Calculations on a neutral O vacancy (next to 1 Al, 2 Ga and 1 In) in InGa2AlO6 in Cm (30-atom cell, from the pure elements) with PW91 (remark: doubtful: it includes the strain energy of another functional's geometry) yield a formation energy of 3.38 eV.
With PET-OMAD-S (machine-learned potential), we obtain for a neutral Ru vacancy (site 2 of 2) in WMoRu6 in P-6m2 (24-atom cell, from the pure elements) a formation energy of 2.94 eV.
With DFT-PBE, we obtain for a neutral As vacancy defect in In2AlP2As in No. 44 (30-atom cell, from the pure elements) a formation energy of 3.26 eV.
Calculations on a neutral Si vacancy defect (site 1 of 3) in Ba2SrSi6 in No. 2 (36-atom cell, from the pure elements) with MACE-MPA-0 (machine-learned potential) yield a formation energy of 0.65 eV.
With PET-OMat-S (machine-learned potential), we obtain for a neutral Al interstitial in InAl3O6 in R-3 (30-atom cell, from the pure elements) a formation energy of 2.47 eV.
Calculations on a neutral C interstitial in YCBr in No. 12 (24-atom cell, from the pure elements) with vdW-DF-cx (remark: doubtful: it includes the strain energy of another functional's geometry) yield a formation energy of 2.11 eV.
With DFT-PBEsol, we obtain for a neutral Si vacancy defect in Ta3SiC4 in No. 215 (32-atom cell, from the pure elements) a formation energy of 2.27 eV.
With DFT-PBEsol, we obtain for a neutral N vacancy defect (next to 2 Sn and 3 Zn) in ZnSnN2 (zinc tin nitride) in No. 187 (32-atom cell, from the pure elements) a formation energy of 0.44 eV.
With WC, we obtain for a neutral H interstitial defect in AlB2-type yttrium diboride in No. 191 (24-atom cell, Y-rich) a formation energy of -0.06 eV.
With DFT-PBEsol, we obtain for a neutral N vacancy defect (next to 6 Zr) in HfZr2N3 in No. 164 (24-atom cell, from the pure elements) (remark: doubtful) a formation energy of 3.44 eV.
With LAK, we obtain for a neutral Ta vacancy defect in TaNbO5 in No. 6 (28-atom cell, from the pure elements) (remark: doubtful: it includes the strain energy of another functional's geometry) a formation energy of 18.43 eV.
Calculations on a neutral Te vacancy defect (next to 6 Ge) in Ge2SbGaTe5 in No. 156 (36-atom cell, from the pure elements) with DFT (LDA) (remark: doubtful: it includes the strain energy of another functional's geometry) yield a formation energy of 1.57 eV.
Calculations on neutral antisite Se on the S sublattice in Hf3SSe5 in No. 156 (36-atom cell, from the pure elements) with r2SCAN+D3(BJ) yield a formation energy of 0.48 eV.
With DFT-r2SCAN, we obtain for a neutral Ba vacancy defect in Ba3CaH8 in No. 221 (48-atom cell, from the pure elements) (remark: doubtful: it includes the strain energy of another functional's geometry) a formation energy of 6.74 eV.
With DFT-PBE, we obtain for a neutral Ga interstitial in θ-CuGa2 in No. 123 (24-atom cell, Ga-rich) (remark: doubtful: it includes the strain energy of another functional's geometry) a formation energy of 2.09 eV.
Calculations on neutral antisite Al on the Ni sublattice in CoNiAl2 in No. 4 (32-atom cell, from the pure elements) with DFT-r2SCAN yield a formation energy of 0.56 eV.
With DFT-PBE, we obtain for a neutral Al vacancy defect in InGaAlP3 in No. 8 (36-atom cell, from the pure elements) a formation energy of 4.88 eV.
Calculations on a neutral H interstitial defect in wurtzite copper iodide in No. 186 (36-atom cell, I-rich) with PBE+D3(BJ) (remark: doubtful: it includes the strain energy of another functional's geometry) yield a formation energy of 0.78 eV.
Calculations on a neutral O vacancy defect in SnO2 (stannic oxide) in No. 154 (27-atom cell, Sn-rich) with DFT-PBE (remark: doubtful: it includes the strain energy of another functional's geometry) yield a formation energy of 0.01 eV.
Calculations on a neutral Se vacancy defect (next to 3 Ag, 1 Ce and 2 Y) in Ag2CeYSe4 in No. 12 (32-atom cell, from the pure elements) with MACE-MPA-0 (machine-learned potential) yield a formation energy of 2.04 eV.
With GFN1-xTB (tight binding), we obtain for a neutral Ge interstitial in R8 germanium in No. 148 (32-atom cell, from the pure elements) a formation energy of 2.18 eV.
Calculations on a neutral Mg vacancy defect in Mg2PtAg in No. 123 (32-atom cell, from the pure elements) with DFT-PBEsol yield a formation energy of 2.12 eV.
Calculations on a neutral Sn vacancy defect (site 1 of 3) in Sn5Ge11 in No. 25 (32-atom cell, Sn-rich) with PET-OMat-S (machine-learned potential) yield a formation energy of 2.32 eV.
With DFT-r2SCAN, we obtain for a neutral P vacancy defect (site 3 of 3) in TaNb3P4 in No. 5 (32-atom cell, from the pure elements) a formation energy of 4.48 eV.